HSE06 predicts that Ge9Sn2Si (space group Cm) (remark: doubtful: it includes the strain energy of another functional's geometry) has a ΔE_mix vs. Cm Ge3Si and Cm Ge3Sn of 7.047 meV per atom.